Computed values

Crystal; Space group; Case; Method; d_min(O–F), q = +2 [Å]; d_min(O–F), q = +1 [Å]; d_min(O–F), q = 0 [Å]
CaF2; Fm-3m; interstitial O; DD-RSH-CAM; 1.34; 1.34; 2.35